First-principles data

Task: estimate the GGA-PBEsol result for the (111) surface of L12 ZrAl3 [Pm-3m] (11.8 Å film).
Answer: DOS near E$_F$ (about ±0.2 eV) 0.312 states/eV per atom